Computed values

| Compound | Symmetry | System | Functional | Result |
|---|---|---|---|---|
| P₃Pd₆Y₂ | P31m, trigonal | neutral interstitial phosphorus, 33-atom cell | r2SCAN meta-GGA | maximum host-atom displacement Δr_max 0.245 angstrom |
| CoCu₂GeO₅ | C2/m, monoclinic | - | r2SCAN meta-GGA | maximum site-projected spin moment 2.693 μB |
| ScFeCo2Sb2 | Pmn21 | Pt substituting for Fe, 1 in 4 | r2SCAN meta-GGA | density of states within about 0.4 eV of the Fermi energy 0.500 states/eV per atom; spin polarization near the Fermi level 22.98 %; cell spin magnetic moment 10.52 μB; maximum site-projected spin moment 3.168 μB |
| LaYSeS | R3m | - | N12-SX | density of states within about 0.4 eV of the Fermi energy 0.337 states/eV per atom |